{"formula": "bare Ru(0001)", "case": "surface Ru atom (bonded to 9 Ru, and to O of the adsorbate; level with the adsorbate-free surface's top heavy atom) beside reacted AlMe2(OiPr) (split into C4H10AlO (on Ru) and CH3 (on Ru)), coverage 0.99 per nm²", "xc": "PBEsol ΔSCF on r2SCAN+rVV10 geometries", "remark": "its lab check passed, but had no case like this; other products may be lower", "Ru 3d5/2 core-level binding energy (CLBE, Fermi-level reference, aligned to one measured peak) [eV]": 279.95, "Ru 3d5/2 core-level shift with respect to the substrate line [eV]": -0.05}